DFT results

Formula & Space group & System & Method & Remark & Result \\
\hline
periclase (MgO) & - & P-on-Mg substitution (P_Mg), q = +3 & hybrid DFT (HSE06) & - & onsite force constant Φ_ii of the phosphorus atom along any direction 35.4 eV/Å² \\
wurtzite AlN & P63mc & P on N's site, neutral & DFT (r2SCAN) & - & P self-force constant along the softest principal axis 22.6 eV/Å²; intermediate principal on-site spring constant k_mid of phosphorus 23.9 eV/Å²; maximum principal value of the onsite force-constant tensor Φ_ii of the phosphorus atom 23.9 eV/Å² \\
cubic BAs & F-43m & P on B's site, neutral & hybrid DFT (HSE06) & rough, as its electronic state depends on the k-points; the force constants are rough & P self-force constant along the softest principal axis 13.6 eV/Å²; intermediate principal on-site spring constant k_mid of phosphorus 13.6 eV/Å²; maximum principal value of the onsite force-constant tensor Φ_ii of the phosphorus atom 15.0 eV/Å² \\
zinc blende BN & - & P-on-N substitution (P_N), neutral charge state & hybrid DFT (HSE06) & - & onsite force constant Φ_ii of the phosphorus atom along any direction 50.7 eV/Å² \\
corundum-type Ga₂O₃ & - & P-on-O substitution (P_O), q = -1 & DFT-PBEsol & - & P self-force constant along the softest principal axis 12.6 eV/Å²; intermediate principal on-site spring constant k_mid of phosphorus 24.6 eV/Å²; maximum principal value of the onsite force-constant tensor Φ_ii of the phosphorus atom 31.5 eV/Å² \\
ZnInGaO4 & R3m & P on Ga's site, ordered model, charge +2 & hybrid DFT (HSE06) & its small supercell probably lowers the symmetry & P self-force constant along the softest principal axis 20.2 eV/Å²; intermediate principal on-site spring constant k_mid of phosphorus 53.2 eV/Å²; maximum principal value of the onsite force-constant tensor Φ_ii of the phosphorus atom 53.4 eV/Å² \\
α-Ge & - & P interstitial (Pᵢ), q = +1 & DFT (r2SCAN) & - & P self-force constant along the softest principal axis 6.1 eV/Å²; intermediate principal on-site spring constant k_mid of phosphorus 12.0 eV/Å²; maximum principal value of the onsite force-constant tensor Φ_ii of the phosphorus atom 15.2 eV/Å² \\
alpha-Al₂O₃ & - & P-on-Al substitution (P_Al), neutral charge state & DFT (r2SCAN) & - & P self-force constant along the softest principal axis 23.5 eV/Å²; intermediate principal on-site spring constant k_mid of phosphorus 23.5 eV/Å²; maximum principal value of the onsite force-constant tensor Φ_ii of the phosphorus atom 24.9 eV/Å² \\